Computed values

| crystal | method | remark | result |
|---|---|---|---|
| NiSi2(110)/cubic ZnS(110) interface | r2SCAN+rVV10 | this method failed a lab check: work of separation | work of interfacial separation 0.838 J m-2 |
| 1T'-MoTe2(001)/monoclinic ZrO2(11-1) interface | r2SCAN+rVV10 | this method failed a lab check: work of separation | work of interfacial separation 0.479 J m-2 |
| Pnma LaAsTe(101) on Fm-3m BaS(100) | r2SCAN+rVV10 | - | work of interfacial separation 0.479 J m-2; minimum interfacial distance 2.99 angstrom; interfacial dipole energy 0.848 eV |
| Ta(110) coating on Ta2C(0001) | r2SCAN+rVV10 | - | work of separation (WoS) 5.80 J m-2; W_ad (capped at 2γ_metal) 5.72 J m-2; equilibrium contact angle 0 deg; metal–substrate distance 2.43 angstrom |
| MgF2(110)/MgH2(110) interface | r2SCAN+rVV10 | - | work of interfacial separation 1.52 J m-2; minimum interfacial distance 1.95 angstrom; interfacial dipole energy 0.412 eV |
| Ag(100)/Ba3In2O6(001) interface | r2SCAN+rVV10 | this method failed a lab check: work of separation | work of interfacial separation 0.771 J m-2 |
| Pt(110)/LaGaO3(100) interface, coincidence cell 2 | r2SCAN+rVV10 | this method failed a lab check: work of separation | work of interfacial separation 1.97 J m-2 |
| PtSb(10-10)/LiH(100) interface | r2SCAN+rVV10 | this method failed a lab check: work of separation | work of interfacial separation 0.292 J m-2 |
| NaBr(100)/Ba2ZrO4(001) interface | r2SCAN+rVV10 | - | work of interfacial separation 0.695 J m-2; minimum interfacial distance 2.48 angstrom; interfacial dipole energy 1.99 eV |
| Ti(0001) on LaScO3(001) (orthorhombic perovskite structure) | r2SCAN+rVV10 | this method failed a lab check: a work of adhesion's change between two substrates | work of separation (WoS) 2.40 J m-2; W_ad (capped at 2γ_metal) 2.40 J m-2; equilibrium contact angle 90.2 deg |
| CaCl2(010)/hexagonal MoS2(0001) interface, coincidence cell 2 | r2SCAN+rVV10 | - | work of interfacial separation 0.155 J m-2; minimum interfacial distance 3.29 angstrom; interfacial dipole energy 0.177 eV |
| AlP(110)/WSe2(0001) interface | r2SCAN+rVV10 | - | work of interfacial separation 0.241 J m-2; minimum interfacial distance 3.43 angstrom; interfacial dipole energy 0.0583 eV |
| NaCl(110)/InGaP2(112) [zincblende (110)] interface, coincidence cell 3 | r2SCAN+rVV10 | - | work of interfacial separation 0.721 J m-2; minimum interfacial distance 2.55 angstrom; interfacial dipole energy -1.37 eV |
| ScGe(001)/BaAg2(011) interface | r2SCAN+rVV10 | - | work of interfacial separation 1.08 J m-2; minimum interfacial distance 2.54 angstrom; ΔΦ (ScGe relative to BaAg2) 1.31 eV |
| cubic CdSe(110)/RbHoSe2(10-14) interface | r2SCAN+rVV10 | - | work of interfacial separation 0.540 J m-2; minimum interfacial distance 2.71 angstrom; interfacial dipole energy 1.29 eV |
| LaB6(111)/Pd2Si(0001) interface | r2SCAN+rVV10 | - | work of interfacial separation 2.13 J m-2; minimum interfacial distance 2.17 angstrom; ΔΦ (LaB6 relative to Pd2Si) -0.453 eV |
| Fm-3m SrSe(100) on F-43m GaSb(100) | r2SCAN+rVV10 | - | work of interfacial separation 0.617 J m-2; minimum interfacial distance 2.65 angstrom; interfacial dipole energy -1.44 eV |
| TiAl(101) coating on baddeleyite-structured ZrO2(−111) | r2SCAN+rVV10 | this method failed a lab check: a work of adhesion's change between two substrates | work of separation (WoS) 1.57 J m-2; W_ad (capped at 2γ_metal) 1.57 J m-2; equilibrium contact angle 104 deg |
| LiCl(100)/BaWO4(101) interface, coincidence cell 2 | r2SCAN+rVV10 | - | work of interfacial separation 0.421 J m-2; minimum interfacial distance 1.94 angstrom; interfacial dipole energy 1.61 eV |
| NaCl(100)/LaOCl(001) interface | r2SCAN+rVV10 | - | work of interfacial separation 0.488 J m-2; minimum interfacial distance 2.62 angstrom; interfacial dipole energy -0.805 eV |
| IrO2(110)/HgIn(11-20) interface | r2SCAN+rVV10 | - | work of interfacial separation 2.13 J m-2; minimum interfacial distance 2.13 angstrom; ΔΦ (IrO2 relative to HgIn) 2.04 eV |
| Ta(110) coating on polar orthorhombic hafnia-structured ZrO2(110) | r2SCAN+rVV10 | this method failed a lab check: a work of adhesion's change between two substrates | work of separation (WoS) 2.37 J m-2; W_ad (capped at 2γ_metal) 2.37 J m-2; equilibrium contact angle 99.8 deg |
| MnAl(201)/cubic ZnS(110) interface | r2SCAN+rVV10 | this method failed a lab check: work of separation | work of interfacial separation 1.11 J m-2 |
| hexagonal MoS2(0001)/hexagonal MoTe2(0001) interface, coincidence cell 2 | r2SCAN+rVV10 | - | work of interfacial separation 0.319 J m-2; minimum interfacial distance 3.59 angstrom; interfacial dipole energy 0.119 eV |
| KI(100)/GeAsSe(001) interface | r2SCAN+rVV10 | - | work of interfacial separation 0.215 J m-2; minimum interfacial distance 3.77 angstrom; interfacial dipole energy -0.133 eV |
| KF(100)/Sr2TiO4(001) interface | r2SCAN+rVV10 | - | work of interfacial separation 1.02 J m-2; minimum interfacial distance 2.54 angstrom; interfacial dipole energy -1.04 eV |
| LiF(100)/CdF2(111) interface | r2SCAN+rVV10 | - | work of interfacial separation 0.397 J m-2; minimum interfacial distance 1.94 angstrom; interfacial dipole energy -0.577 eV |
| Mo(110) coating on Ta-ended Ta2N(10−11) | r2SCAN+rVV10 | - | work of separation (WoS) 4.85 J m-2; W_ad (capped at 2γ_metal) 4.85 J m-2; equilibrium contact angle 64.0 deg; metal–substrate distance 1.86 angstrom |
| Ba(110) coating on TiC(001) | r2SCAN+rVV10 | - | work of separation (WoS) 1.46 J m-2; W_ad (capped at 2γ_metal) 0.798 J m-2; equilibrium contact angle 0 deg; metal–substrate distance 2.66 angstrom |
| Al(111)/Ta2N(0001) interface, coincidence cell 4 | r2SCAN+rVV10 | - | work of interfacial separation 4.29 J m-2; minimum interfacial distance 2.65 angstrom; ΔΦ (Al relative to Ta2N) -0.700 eV |
| KLaO2(0001)/RbNdO2(0001) interface, coincidence cell 3 | r2SCAN+rVV10 | - | work of interfacial separation 1.48 J m-2; minimum interfacial distance 2.87 angstrom; interfacial dipole energy 0.176 eV |
| MnAs(10-10)/SrTiO3(110) interface | r2SCAN+rVV10 | this method failed a lab check: work of separation | work of interfacial separation 0.672 J m-2 |